DFT results

CrPd₄ [#87]; MACE-MPA-0 (machine-learned potential) (remark: not the ground state); lowest zone-center optical phonon frequency (negative if imaginary): 107.8 cm^-1
W₃Ag [#71]; DFT-PBEsol; v_t (polycrystal): 2.294 km s⁻¹; Debye temperature from elastic constants: 305.0 K
(010)-oriented NbW₄Mo surface [#38], 9.5 Å thick film; DFT-HSE06; calculated energy band gap: 0.0 eV
La₂SnO [#129]; DFT-r2SCAN; density of states within about 0.2 eV of the Fermi energy: 0.230 states/eV per atom
In₃Ga₂AlSb₆ [#115]; PBEsol0; calculated largest energy gap near the Fermi level: 0.974 eV; calculated energy gap between occupied and unoccupied states: 0.974 eV
Mg3N2 [R-3c]; DFT-r2SCAN; V/N: 12 Å3/atom
(101̄0)-oriented In₂GaAs₂Sb surface [#164], 13.6 Å thick film; v2-sregTM; density of states within about 0.2 eV of the Fermi energy: 0.548 states/eV per atom
(110)-oriented MgNbPt₂ surface [#123], 8.1 Å thick film; MS-PBEl (remark: doubtful: it includes the strain energy of another functional's geometry); γ_surf: 2.1 J/m^2